Relaxed structures from a DFT study of interstitial He at the Si core of the basal 90° Shockley partial in SiC (P63mc)

They can include metastable forms and reference structures, such as a clean host or a free molecule. Learned potentials proposed many of the starting structures, and made any amorphous part.

The host after the guest has left (448 C and 448 Si atoms), relaxed in r2SCAN:
896
Lattice="19.5304 -20.1947 -1.4829 17.7455 20.1947 1.5496 0 0 12.3107" pbc="T T T"
C 7.009 -2.982 -0.082
Si 5.331 -2.255 -0.098
C 19.118 -17.962 -0.018
Si 20.913 -17.342 -0.023
C 15.723 -15.38 0.004
C 20.993 -15.448 -0.002
Si 17.487 -14.776 0.004
Si 22.784 -14.827 0.001
C 17.512 -12.89 0.02
C 22.819 -12.922 0.024
Si 15.744 -12.267 0.02
Si 21.046 -12.285 0.024
Si 26.39 -12.317 0.046
C 10.428 -10.42 0.024
C 15.738 -10.389 0.035
C 21.051 -10.39 0.04
C 26.397 -10.4 0.05
Si 13.963 -9.776 0.035
Si 19.272 -9.757 0.041
Si 24.615 -9.754 0.047
C 8.646 -7.956 0.005
Si 10.417 -7.359 0.038
Si 6.932 -4.855 -0.031
Si 28.144 -4.611 0.017
C 33.686 -2.779 0.026
C 28.086 -2.68 -0.044
Si 31.896 -2.101 0.033
C 13.938 -7.898 0.051
C 19.245 -7.862 0.057
C 24.604 -7.841 0.057
C 29.966 -7.822 0.052
Si 15.693 -7.256 0.059
Si 21.016 -7.232 0.06
Si 26.385 -7.192 0.058
C 10.409 -5.51 0.062
C 15.64 -5.373 0.081
C 20.96 -5.341 0.076
C 26.356 -5.28 0.063
C 31.785 -5.283 0.052
Si 12.135 -4.819 0.083
Si 17.387 -4.726 0.083
Si 22.728 -4.698 0.079
C 12.081 -2.934 0.13
C 17.273 -2.834 0.103
C 22.611 -2.803 0.1
Si 15.478 -2.218 0.117
Si 20.786 -2.188 0.101
Si 26.165 -2.108 0.066
C 15.255 -0.332 0.144
C 20.573 -0.304 0.118
Si 18.768 0.323 0.116
Si 23.998 0.357 0.128
Si 10.318 -2.409 0.156
C 25.739 -0.255 0.166
Si 13.428 0.279 0.194
C 9.896 -0.575 0.454
C 8.309 -0.56 1.104
Si 7.888 -2.393 1.444
C 2.933 -0.318 1.423
C 28.41 -0.23 1.406
Si 4.761 0.292 1.373
C 4.943 2.183 1.436
Si 6.782 2.766 1.442
Si 18.273 -17.319 1.529
C 23.664 -15.471 1.537
C 18.346 -15.428 1.54
Si 14.855 -14.751 1.544
Si 20.124 -14.806 1.542
Si 7.765 -7.354 1.538
C 7.777 -5.498 1.523
C 4.434 -2.877 1.453
Si 2.711 -2.214 1.459
Si 34.657 -2.17 1.546
Si 28.908 -2.06 1.525
C 34.891 -0.278 1.519
Si 36.693 0.341 1.518
C 31.67 2.399 1.538
Si 33.42 2.942 1.54
Si 28.194 2.985 1.523
C 6.825 4.675 1.496
C 28.191 4.843 1.543
Si 29.955 5.452 1.55
Si 10.427 10.44 1.544
C 15.795 12.316 1.535
C 21.098 12.281 1.536
Si 17.58 12.936 1.532
Si 22.87 12.883 1.536
Si 12.228 12.995 1.541
C 17.637 14.829 1.514
C 22.906 14.761 1.514
Si 14.074 15.51 1.52
Si 19.43 15.453 1.507
C 19.548 17.351 1.478
Si 17.803 18 1.485
C 14.866 -12.876 1.559
C 20.159 -12.908 1.56
C 25.491 -12.947 1.578
Si 13.095 -12.268 1.558
Si 18.392 -12.273 1.563
Si 23.715 -12.297 1.569
C 13.088 -10.403 1.57
C 18.39 -10.387 1.578
C 23.723 -10.394 1.582
Si 11.312 -9.808 1.566
Si 16.614 -9.76 1.578
Si 21.94 -9.756 1.582
Si 27.288 -9.751 1.592
C 11.299 -7.946 1.577
C 16.585 -7.871 1.595
C 21.921 -7.853 1.597
C 27.287 -7.825 1.595
Si 13.051 -7.297 1.592
Si 18.348 -7.241 1.599
Si 23.699 -7.217 1.599
Si 29.07 -7.172 1.588
C 13.015 -5.424 1.618
C 18.289 -5.354 1.618
C 23.654 -5.318 1.614
C 29.062 -5.238 1.576
Si 9.539 -4.92 1.602
Si 14.748 -4.751 1.625
Si 20.047 -4.715 1.62
Si 25.433 -4.66 1.615
Si 30.866 -4.6 1.577
C 19.929 -2.822 1.638
C 25.341 -2.756 1.642
C 30.866 -2.626 1.565
Si 18.121 -2.201 1.643
Si 23.479 -2.165 1.643
C 10.512 2.085 1.648
C 15.94 2.203 1.643
C 21.256 2.225 1.628
C 26.487 2.29 1.593
Si 12.306 2.77 1.645
Si 17.704 2.838 1.629
Si 22.997 2.868 1.621
C 12.24 4.674 1.602
C 17.617 4.727 1.603
C 22.928 4.753 1.596
Si 8.63 5.287 1.561
Si 14.023 5.334 1.599
Si 19.383 5.364 1.596
Si 24.674 5.415 1.586
C 8.638 7.219 1.555
C 13.993 7.243 1.576
C 19.341 7.257 1.577
C 24.648 7.288 1.573
C 29.957 7.321 1.565
Si 12.205 7.868 1.569
Si 17.559 7.881 1.574
Si 22.873 7.887 1.573
Si 28.182 7.917 1.564
C 12.205 9.782 1.552
C 17.549 9.773 1.556
C 22.857 9.76 1.56
Si 15.774 10.413 1.552
Si 21.089 10.394 1.554
Si 26.397 10.375 1.564
C 9.555 -3.089 1.667
C 14.648 -2.858 1.655
Si 12.864 -2.26 1.678
C 17.919 -0.316 1.657
C 23.225 -0.286 1.688
Si 16.106 0.31 1.674
Si 21.422 0.334 1.662
Si 26.646 0.394 1.655
Si 31.495 0.549 1.654
C 12.577 -0.377 1.76
Si 10.705 0.185 1.892
Si 29.418 0.582 2.724
Si 7.492 0.205 2.752
C 5.62 -0.361 2.883
Si 6.932 -4.855 3.047
C 7.009 -2.982 2.996
Si 5.331 -2.255 2.979
Si 2.079 0.323 2.972
C 7.689 2.104 2.971
C 2.25 2.215 2.994
C 29.06 2.389 3.039
Si 4.063 2.826 2.984
Si 5.935 5.331 3.037
C 20.285 14.807 3.05
Si 22.067 15.42 3.045
Si 16.769 15.472 3.049
C 16.884 17.37 3.028
C 19.124 -17.964 3.065
Si 20.916 -17.342 3.058
C 15.705 -15.411 3.079
C 20.995 -15.448 3.077
Si 17.477 -14.791 3.082
Si 22.785 -14.826 3.08
C 17.507 -12.899 3.097
C 22.819 -12.922 3.103
Si 15.743 -12.266 3.101
Si 21.047 -12.284 3.103
Si 26.391 -12.316 3.124
C 10.428 -10.418 3.101
C 15.738 -10.389 3.115
C 21.052 -10.39 3.119
C 26.397 -10.4 3.128
Si 13.963 -9.776 3.113
Si 19.272 -9.757 3.12
Si 24.616 -9.753 3.125
C 8.645 -7.955 3.083
C 13.938 -7.898 3.129
C 19.246 -7.862 3.136
C 24.606 -7.84 3.136
C 29.967 -7.823 3.127
Si 10.417 -7.359 3.115
Si 15.693 -7.256 3.137
Si 21.017 -7.232 3.139
Si 26.388 -7.19 3.138
C 10.409 -5.51 3.14
C 26.364 -5.277 3.149
C 31.792 -5.287 3.1
Si 28.156 -4.61 3.131
C 33.72 -2.801 3.083
C 28.113 -2.68 3.13
Si 31.953 -2.109 3.085
C 32.368 -0.246 3.091
Si 34.109 0.363 3.08
C 34.243 2.259 3.077
Si 9.547 2.692 3.14
Si 25.613 2.921 3.133
Si 30.81 3.005 3.074
C 9.531 4.626 3.118
C 14.938 4.712 3.143
C 20.28 4.735 3.138
C 25.567 4.796 3.112
C 30.831 4.857 3.095
Si 11.323 5.298 3.131
Si 16.712 5.355 3.137
Si 22.037 5.375 3.131
Si 27.314 5.45 3.088
C 11.312 7.222 3.109
C 16.672 7.254 3.116
C 21.998 7.262 3.114
C 27.301 7.315 3.1
Si 9.532 7.866 3.094
Si 14.885 7.877 3.112
Si 20.222 7.881 3.112
Si 25.525 7.903 3.107
C 9.535 9.789 3.082
C 14.88 9.778 3.093
C 20.207 9.765 3.096
C 25.512 9.765 3.103
Si 13.102 10.424 3.088
Si 18.438 10.405 3.092
Si 23.739 10.38 3.096
C 13.12 12.34 3.073
C 18.455 12.301 3.073
C 23.738 12.254 3.08
Si 20.232 12.917 3.071
Si 14.914 12.955 3.069
C 14.964 14.853 3.052
C 15.64 -5.373 3.159
C 20.961 -5.341 3.155
Si 12.135 -4.819 3.161
Si 17.387 -4.727 3.161
Si 22.729 -4.698 3.158
C 12.08 -2.934 3.207
C 17.272 -2.835 3.181
C 22.614 -2.805 3.179
Si 10.317 -2.409 3.234
Si 15.477 -2.218 3.195
Si 20.789 -2.191 3.178
Si 26.228 -2.107 3.196
C 15.254 -0.333 3.222
C 20.579 -0.307 3.194
Si 18.772 0.322 3.192
Si 24.108 0.366 3.215
C 13.247 2.172 3.196
C 18.61 2.215 3.17
C 23.894 2.249 3.158
Si 15.021 2.819 3.177
Si 20.364 2.848 3.162
C 25.979 -0.225 3.281
Si 13.427 0.279 3.271
C 9.895 -0.575 3.531
C 8.308 -0.56 4.182
C 29.724 -0.216 4.397
C 4.434 -2.877 4.531
Si 7.887 -2.393 4.522
Si 2.711 -2.214 4.537
C 2.933 -0.318 4.503
Si 4.761 0.292 4.451
C 4.944 2.183 4.515
Si 6.782 2.767 4.52
C 18.013 19.896 4.541
Si 18.261 -17.327 4.605
C 23.664 -15.472 4.615
C 18.339 -15.436 4.618
Si 14.843 -14.769 4.619
Si 20.12 -14.809 4.619
C 14.862 -12.887 4.635
C 20.156 -12.91 4.638
Si 13.095 -12.268 4.636
Si 18.388 -12.278 4.64
Si 23.715 -12.297 4.647
C 13.089 -10.403 4.649
Si 11.312 -9.808 4.644
Si 7.764 -7.354 4.616
C 7.776 -5.498 4.601
C 31.005 -2.76 4.632
Si 34.669 -2.177 4.622
Si 29.22 -2.063 4.579
C 34.925 -0.285 4.621
Si 36.711 0.338 4.611
Si 31.499 0.387 4.587
C 31.617 2.289 4.602
Si 33.389 2.896 4.614
Si 28.198 3.002 4.594
C 6.825 4.675 4.574
C 28.196 4.856 4.616
Si 8.63 5.287 4.639
Si 29.957 5.463 4.633
C 8.638 7.219 4.633
C 24.65 7.285 4.644
C 29.958 7.328 4.646
Si 12.205 7.867 4.646
Si 22.875 7.886 4.648
Si 28.182 7.918 4.641
C 12.205 9.782 4.628
C 17.549 9.773 4.634
C 22.858 9.759 4.637
Si 10.428 10.44 4.62
Si 15.775 10.413 4.629
Si 21.09 10.393 4.632
Si 26.397 10.376 4.641
C 15.795 12.316 4.61
C 21.098 12.281 4.614
Si 17.581 12.935 4.608
Si 22.87 12.884 4.614
Si 12.231 12.992 4.603
C 17.638 14.827 4.589
C 22.905 14.761 4.592
Si 14.087 15.499 4.587
Si 19.43 15.452 4.584
C 19.551 17.35 4.555
Si 17.807 17.999 4.56
C 25.491 -12.947 4.656
C 18.389 -10.39 4.655
C 23.724 -10.392 4.661
Si 16.614 -9.76 4.657
Si 21.941 -9.756 4.661
Si 27.29 -9.751 4.67
C 11.299 -7.947 4.655
C 16.585 -7.872 4.674
C 21.923 -7.853 4.675
C 27.292 -7.824 4.674
Si 13.05 -7.298 4.67
Si 18.348 -7.241 4.677
Si 23.701 -7.215 4.677
Si 29.077 -7.177 4.67
C 13.015 -5.424 4.696
C 18.289 -5.354 4.696
C 23.656 -5.317 4.692
C 29.09 -5.25 4.66
Si 9.539 -4.92 4.68
Si 14.747 -4.751 4.703
Si 20.047 -4.715 4.697
Si 25.434 -4.655 4.695
Si 30.922 -4.657 4.652
C 9.555 -3.089 4.745
C 14.647 -2.859 4.732
C 19.928 -2.823 4.714
C 25.338 -2.754 4.724
Si 18.121 -2.202 4.719
Si 23.486 -2.166 4.719
C 17.919 -0.317 4.731
C 23.262 -0.284 4.743
Si 21.44 0.335 4.724
C 10.512 2.085 4.726
C 15.94 2.203 4.719
C 21.263 2.225 4.7
C 26.461 2.371 4.69
Si 12.306 2.77 4.722
Si 17.704 2.838 4.705
Si 23.005 2.867 4.694
C 12.239 4.674 4.679
C 17.617 4.727 4.679
C 22.932 4.751 4.669
Si 14.023 5.334 4.676
Si 19.383 5.364 4.673
Si 24.678 5.41 4.652
C 13.993 7.243 4.654
C 19.341 7.257 4.654
Si 17.56 7.881 4.651
Si 12.864 -2.26 4.755
C 12.576 -0.377 4.838
Si 16.106 0.31 4.75
Si 26.688 0.529 4.906
Si 10.705 0.185 4.969
Si 7.492 0.205 5.83
Si 28.872 0.54 5.866
C 5.619 -0.362 5.962
C 7.689 2.104 6.049
C 19.112 -17.967 6.142
Si 20.91 -17.344 6.134
Si 6.931 -4.855 6.125
C 7.008 -2.982 6.074
Si 5.33 -2.256 6.058
C 32.277 -0.262 6.135
Si 2.082 0.321 6.056
Si 34.066 0.355 6.147
C 2.251 2.214 6.074
C 29.034 2.387 6.119
Si 4.063 2.826 6.064
Si 30.786 2.949 6.142
Si 5.935 5.331 6.115
C 13.119 12.341 6.146
Si 20.231 12.917 6.148
Si 14.914 12.952 6.146
C 14.967 14.848 6.129
C 20.285 14.807 6.127
Si 22.067 15.42 6.122
Si 16.773 15.468 6.125
C 16.893 17.365 6.105
C 20.991 -15.45 6.154
C 15.697 -15.419 6.155
Si 17.47 -14.797 6.159
Si 22.782 -14.827 6.158
C 17.503 -12.904 6.175
C 22.818 -12.922 6.181
Si 15.74 -12.272 6.177
Si 21.045 -12.286 6.18
Si 26.391 -12.316 6.202
C 10.428 -10.42 6.179
C 15.737 -10.393 6.192
C 21.052 -10.391 6.196
C 26.398 -10.399 6.206
Si 13.963 -9.777 6.191
Si 19.272 -9.758 6.197
Si 24.618 -9.751 6.202
C 8.645 -7.957 6.16
C 13.938 -7.899 6.207
C 19.246 -7.862 6.213
C 24.612 -7.834 6.213
C 29.971 -7.829 6.208
Si 10.417 -7.36 6.193
Si 15.693 -7.257 6.215
Si 21.017 -7.232 6.216
Si 26.395 -7.182 6.214
C 10.409 -5.51 6.217
C 15.639 -5.374 6.237
C 20.961 -5.341 6.232
C 26.378 -5.26 6.223
C 31.808 -5.315 6.193
Si 12.135 -4.819 6.239
Si 17.386 -4.726 6.238
Si 22.729 -4.697 6.234
Si 28.176 -4.58 6.189
C 33.737 -2.808 6.168
C 28.172 -2.6 6.154
Si 31.971 -2.148 6.164
C 18.61 2.215 6.245
C 34.223 2.247 6.154
C 23.88 2.253 6.24
Si 9.547 2.692 6.217
Si 20.364 2.848 6.235
Si 25.588 2.957 6.223
C 9.531 4.626 6.196
C 14.938 4.712 6.22
C 20.281 4.735 6.213
C 25.557 4.819 6.197
C 30.824 4.822 6.163
Si 11.323 5.298 6.209
Si 16.712 5.355 6.214
Si 22.038 5.376 6.205
Si 27.311 5.455 6.164
C 11.313 7.222 6.187
C 16.672 7.254 6.193
C 21.999 7.262 6.189
C 27.3 7.317 6.177
Si 9.532 7.865 6.172
Si 14.885 7.877 6.189
Si 20.222 7.881 6.189
Si 25.524 7.903 6.182
C 9.537 9.788 6.16
C 14.88 9.778 6.171
C 20.207 9.766 6.173
C 25.511 9.765 6.18
Si 13.102 10.424 6.163
Si 18.437 10.405 6.169
Si 23.738 10.38 6.174
C 18.454 12.301 6.151
C 23.737 12.255 6.158
C 12.08 -2.934 6.285
C 17.271 -2.834 6.257
C 22.612 -2.803 6.252
Si 10.317 -2.409 6.312
Si 15.477 -2.218 6.272
Si 20.788 -2.19 6.252
Si 26.224 -2.082 6.26
C 15.253 -0.333 6.298
C 20.584 -0.305 6.259
Si 13.427 0.279 6.348
Si 18.773 0.323 6.262
Si 24.066 0.363 6.307
C 13.247 2.172 6.273
Si 15.021 2.82 6.254
C 25.863 -0.224 6.394
C 9.896 -0.575 6.609
C 8.309 -0.561 7.26
C 29.627 -0.196 7.476
Si 4.761 0.291 7.531
C 4.433 -2.877 7.61
Si 7.888 -2.394 7.599
Si 2.709 -2.214 7.617
C 2.933 -0.319 7.585
Si 31.415 0.39 7.634
C 4.944 2.182 7.593
Si 6.783 2.766 7.598
C 19.552 17.349 7.634
Si 17.809 17.998 7.641
C 18.021 19.893 7.631
Si 18.251 -17.329 7.681
C 23.663 -15.473 7.692
C 18.334 -15.438 7.695
Si 14.838 -14.774 7.697
Si 20.116 -14.811 7.696
C 14.86 -12.891 7.712
C 20.154 -12.912 7.715
C 25.491 -12.947 7.733
Si 13.094 -12.271 7.712
Si 18.386 -12.28 7.717
Si 23.715 -12.297 7.724
C 13.088 -10.405 7.726
C 18.388 -10.392 7.732
C 23.724 -10.391 7.737
Si 11.312 -9.81 7.722
Si 16.613 -9.762 7.734
Si 21.941 -9.755 7.737
Si 27.29 -9.75 7.747
C 11.299 -7.948 7.732
Si 7.764 -7.355 7.694
Si 13.05 -7.298 7.748
Si 29.076 -7.174 7.743
C 7.776 -5.498 7.678
C 29.087 -5.238 7.731
Si 30.918 -4.658 7.729
C 30.994 -2.757 7.708
Si 34.665 -2.18 7.706
Si 29.204 -2.052 7.661
C 34.886 -0.287 7.694
Si 36.689 0.336 7.686
C 31.597 2.279 7.679
Si 33.37 2.887 7.69
Si 28.179 3.007 7.677
C 6.825 4.675 7.652
C 22.927 4.756 7.748
C 28.189 4.858 7.696
Si 8.631 5.287 7.717
Si 19.384 5.364 7.749
Si 24.669 5.426 7.733
Si 29.956 5.45 7.704
C 8.639 7.219 7.71
C 13.994 7.242 7.731
C 19.342 7.257 7.731
C 24.646 7.296 7.724
C 29.958 7.319 7.72
Si 12.206 7.867 7.724
Si 17.56 7.881 7.729
Si 22.872 7.89 7.726
Si 28.183 7.916 7.719
C 12.207 9.782 7.706
C 17.549 9.773 7.711
C 22.856 9.762 7.715
Si 10.429 10.437 7.699
Si 15.775 10.412 7.707
Si 21.088 10.395 7.71
Si 26.396 10.374 7.719
C 15.795 12.315 7.689
C 21.097 12.282 7.692
Si 17.58 12.934 7.687
Si 22.869 12.884 7.692
Si 12.238 12.978 7.688
C 17.638 14.827 7.669
C 22.905 14.761 7.67
Si 14.096 15.489 7.669
Si 19.431 15.452 7.662
C 16.585 -7.873 7.751
C 21.923 -7.852 7.752
C 27.292 -7.823 7.75
Si 18.347 -7.241 7.754
Si 23.701 -7.213 7.754
C 13.015 -5.424 7.773
C 18.288 -5.354 7.772
C 23.657 -5.315 7.767
Si 9.539 -4.92 7.758
Si 14.747 -4.751 7.78
Si 20.046 -4.714 7.773
Si 25.437 -4.652 7.768
C 9.555 -3.089 7.822
C 14.648 -2.858 7.81
C 19.925 -2.822 7.788
C 25.341 -2.754 7.789
Si 12.864 -2.26 7.833
Si 18.119 -2.201 7.795
Si 23.477 -2.162 7.792
C 17.918 -0.315 7.804
C 23.211 -0.284 7.824
Si 16.106 0.31 7.825
Si 21.414 0.336 7.803
C 10.513 2.085 7.804
C 15.94 2.203 7.796
C 21.252 2.227 7.778
C 26.44 2.381 7.769
Si 12.306 2.77 7.8
Si 17.704 2.838 7.781
Si 22.991 2.872 7.772
C 12.24 4.674 7.757
C 17.618 4.727 7.756
Si 14.023 5.334 7.754
C 12.577 -0.377 7.915
Si 10.705 0.185 8.047
Si 26.621 0.534 7.994
Si 7.494 0.205 8.907
C 5.622 -0.362 9.04
Si 28.819 0.533 8.985
Si 5.331 -2.256 9.135
Si 2.072 0.321 9.133
C 7.689 2.104 9.127
Si 4.061 2.825 9.14
C 19.109 -17.966 9.216
Si 20.908 -17.345 9.21
C 20.99 -15.45 9.23
C 15.695 -15.418 9.234
Si 17.47 -14.796 9.237
Si 22.782 -14.828 9.234
C 8.646 -7.956 9.238
Si 6.932 -4.856 9.202
C 7.009 -2.982 9.152
C 33.722 -2.803 9.248
C 28.153 -2.607 9.228
Si 31.95 -2.144 9.244
C 32.215 -0.255 9.205
Si 34.022 0.357 9.221
C 2.247 2.213 9.15
C 34.21 2.245 9.229
C 29.015 2.381 9.203
Si 30.773 2.943 9.22
C 30.818 4.816 9.24
Si 5.935 5.331 9.192
Si 27.307 5.457 9.244
Si 9.532 7.865 9.25
C 9.536 9.786 9.238
C 14.882 9.776 9.249
Si 13.104 10.42 9.244
Si 18.437 10.405 9.248
C 13.123 12.333 9.23
C 18.453 12.302 9.23
C 23.737 12.255 9.235
Si 14.915 12.95 9.228
Si 20.231 12.918 9.227
C 14.969 14.847 9.213
C 20.284 14.807 9.207
Si 22.066 15.42 9.201
Si 16.773 15.469 9.206
C 16.89 17.367 9.186
C 17.503 -12.903 9.253
C 22.818 -12.923 9.257
Si 15.739 -12.272 9.254
Si 21.045 -12.286 9.256
Si 26.391 -12.317 9.279
C 10.428 -10.421 9.258
C 15.736 -10.393 9.268
C 21.051 -10.391 9.272
C 26.398 -10.4 9.282
Si 13.962 -9.777 9.268
Si 19.272 -9.757 9.273
Si 24.617 -9.751 9.279
C 13.938 -7.899 9.285
C 19.246 -7.862 9.289
C 24.609 -7.835 9.29
C 29.969 -7.828 9.283
Si 10.417 -7.359 9.271
Si 15.693 -7.256 9.292
Si 21.016 -7.232 9.293
Si 26.393 -7.185 9.291
C 10.409 -5.51 9.295
C 15.64 -5.373 9.314
C 20.958 -5.341 9.308
C 26.373 -5.266 9.298
C 31.803 -5.312 9.273
Si 12.135 -4.819 9.316
Si 17.387 -4.726 9.316
Si 22.726 -4.698 9.309
Si 28.168 -4.583 9.264
C 17.273 -2.833 9.335
C 22.603 -2.805 9.324
Si 15.478 -2.217 9.35
Si 20.781 -2.188 9.327
Si 26.203 -2.088 9.331
C 20.562 -0.305 9.338
Si 18.764 0.323 9.341
C 18.606 2.216 9.324
C 23.864 2.256 9.316
Si 9.548 2.692 9.295
Si 15.022 2.819 9.332
Si 20.359 2.85 9.315
Si 25.565 2.974 9.297
C 9.532 4.627 9.274
C 14.938 4.712 9.298
C 20.28 4.736 9.292
C 25.548 4.832 9.273
Si 11.324 5.298 9.287
Si 16.713 5.354 9.292
Si 22.036 5.378 9.285
C 11.313 7.222 9.265
C 16.673 7.254 9.271
C 21.999 7.264 9.269
C 27.299 7.319 9.255
Si 14.886 7.876 9.267
Si 20.222 7.882 9.267
Si 25.523 7.904 9.263
C 20.207 9.766 9.252
C 25.511 9.766 9.259
Si 23.738 10.381 9.252
C 12.081 -2.934 9.363
Si 10.318 -2.409 9.389
C 15.256 -0.332 9.376
Si 13.428 0.28 9.426
Si 24.017 0.363 9.377
C 13.248 2.172 9.351
C 25.797 -0.234 9.456
C 9.896 -0.575 9.687
C 8.309 -0.561 10.337
C 29.589 -0.219 10.597
Si 4.761 0.291 10.606
C 4.434 -2.877 10.686
Si 7.888 -2.393 10.677
Si 2.71 -2.214 10.694
Si 29.177 -2.077 10.745
C 2.933 -0.319 10.658
Si 31.373 0.399 10.734
C 4.944 2.182 10.67
Si 6.782 2.766 10.675
C 6.825 4.675 10.729
C 22.905 14.761 10.748
Si 14.089 15.493 10.749
Si 19.429 15.453 10.742
C 19.546 17.351 10.715
Si 17.801 17.999 10.723
C 18 19.894 10.708
Si 18.258 -17.325 10.757
C 23.663 -15.472 10.769
C 18.34 -15.433 10.772
Si 14.843 -14.767 10.776
Si 20.12 -14.808 10.772
C 14.861 -12.886 10.79
C 20.157 -12.91 10.792
C 25.491 -12.947 10.81
Si 13.094 -12.27 10.789
Si 18.39 -12.274 10.793
Si 23.715 -12.297 10.801
C 13.088 -10.404 10.803
C 18.39 -10.388 10.808
C 23.723 -10.393 10.814
Si 11.312 -9.809 10.799
Si 16.614 -9.76 10.81
Si 21.94 -9.757 10.814
Si 27.289 -9.751 10.824
C 11.299 -7.947 10.81
C 16.585 -7.872 10.828
C 21.92 -7.855 10.829
C 27.289 -7.825 10.828
Si 7.765 -7.354 10.771
Si 13.051 -7.297 10.825
Si 18.348 -7.241 10.832
Si 23.697 -7.218 10.831
Si 29.073 -7.177 10.817
C 7.777 -5.498 10.756
C 23.648 -5.321 10.844
C 29.081 -5.25 10.803
Si 9.539 -4.92 10.835
Si 25.424 -4.664 10.839
Si 30.909 -4.652 10.808
C 25.309 -2.771 10.849
C 30.975 -2.752 10.79
Si 34.641 -2.173 10.79
C 34.845 -0.279 10.775
Si 36.67 0.339 10.765
C 31.591 2.281 10.757
C 26.417 2.402 10.83
Si 33.367 2.889 10.769
Si 28.169 3.008 10.756
C 12.24 4.674 10.835
C 17.618 4.727 10.835
C 22.926 4.756 10.828
C 28.186 4.858 10.776
Si 8.63 5.287 10.794
Si 14.024 5.334 10.832
Si 19.383 5.364 10.829
Si 24.671 5.418 10.82
Si 29.954 5.45 10.782
C 8.638 7.219 10.788
C 13.994 7.242 10.809
C 19.341 7.257 10.81
C 24.647 7.29 10.807
C 29.957 7.319 10.797
Si 12.206 7.867 10.802
Si 17.56 7.881 10.807
Si 22.873 7.888 10.806
Si 28.182 7.915 10.797
C 12.207 9.782 10.786
C 17.549 9.773 10.79
C 22.857 9.761 10.793
Si 10.428 10.438 10.776
Si 15.774 10.413 10.786
Si 21.089 10.394 10.788
Si 26.397 10.374 10.797
C 15.794 12.317 10.771
C 21.097 12.281 10.769
Si 17.579 12.936 10.767
Si 22.869 12.883 10.769
Si 12.235 12.979 10.767
C 17.636 14.829 10.75
C 13.015 -5.424 10.851
C 18.289 -5.353 10.85
Si 14.748 -4.751 10.858
Si 20.047 -4.714 10.852
C 9.555 -3.089 10.9
C 14.648 -2.858 10.888
C 19.928 -2.82 10.869
Si 12.865 -2.26 10.911
Si 18.121 -2.2 10.875
Si 23.459 -2.164 10.864
C 17.919 -0.315 10.888
C 23.175 -0.286 10.897
Si 16.106 0.31 10.906
Si 21.396 0.335 10.88
C 10.513 2.085 10.881
C 15.94 2.203 10.875
C 21.248 2.228 10.858
Si 12.306 2.77 10.877
Si 17.703 2.838 10.861
Si 22.988 2.873 10.854
C 12.578 -0.377 10.993
Si 26.542 0.548 11.007
Si 10.706 0.185 11.125
Si 7.493 0.205 11.984
Si 28.662 0.545 12.004
C 5.621 -0.362 12.116
Si 2.076 0.322 12.204
C 7.689 2.104 12.204
C 2.248 2.214 12.226
Si 4.062 2.826 12.217
C 32.136 -0.21 12.339
Si 34.001 0.374 12.318
C 34.219 2.258 12.308
C 29.027 2.36 12.278
Si 30.787 2.948 12.302
C 30.818 4.821 12.318
Si 5.935 5.331 12.269
Si 27.309 5.451 12.327
C 11.312 7.222 12.343
C 16.672 7.254 12.349
C 21.998 7.263 12.348
C 27.3 7.314 12.335
Si 9.532 7.865 12.327
Si 14.885 7.877 12.345
Si 20.222 7.881 12.346
Si 25.524 7.903 12.343
C 9.536 9.788 12.316
C 14.879 9.778 12.328
C 20.207 9.766 12.329
C 25.512 9.765 12.337
Si 13.101 10.425 12.324
Si 18.437 10.405 12.325
Si 23.738 10.38 12.329
C 13.117 12.343 12.313
C 18.454 12.301 12.307
C 23.738 12.254 12.313
Si 20.232 12.918 12.304
Si 14.912 12.956 12.308
C 20.285 14.807 12.284
C 14.96 14.856 12.296
Si 22.067 15.42 12.278
Si 16.766 15.473 12.286
C 16.874 17.373 12.268
C 13.247 2.172 12.429
C 18.607 2.215 12.404
C 23.868 2.252 12.396
Si 9.548 2.692 12.373
Si 15.021 2.819 12.41
Si 20.36 2.849 12.396
Si 25.585 2.943 12.386
C 9.531 4.626 12.351
C 14.938 4.712 12.376
C 20.28 4.735 12.372
C 25.556 4.811 12.363
Si 11.323 5.298 12.364
Si 16.712 5.355 12.37
Si 22.036 5.376 12.366
C 18.009 19.895 13.773
